At the r2SCAN level, a neutral missing Co atom in CuCo2Ta (P4/mmm) (supercell of 32 atoms) shows a mean density of states in a window of roughly ±0.4 eV centred on EF of 0.425 states/eV per atom.